r2SCAN+rVV10 run on rhombohedral Sm1 Te2 Tl1 in No. 166, T = 300 K finished: cubic forces at classical thermal displacements percent of harmonic = 23, four phonon percent of heat carrying phonons scattering = 17, tunnelling percent of conductivity = 6